Ba2CaAl2Ge2 [Immm] by r2SCAN => elastic constant (C11) 102 GPa, elastic constant (C12) 14.8 GPa, elastic constant (C13) 18.5 GPa, elastic constant (C22) 59.7 GPa, elastic constant (C23) 19.4 GPa, elastic constant (C33) 62.9 GPa
TlAgNpSe3 [Cmcm] by r2SCAN+rVV10 shifted to the HSE06 gap => calculated onset above band gap 0.21 eV, onset of direct absorption at 10 per μm 1.93 eV, direct absorption at 589 nm 12 per μm, efficiency of an ideal solar cell 0.5 μm thick by direct absorption 24.3 %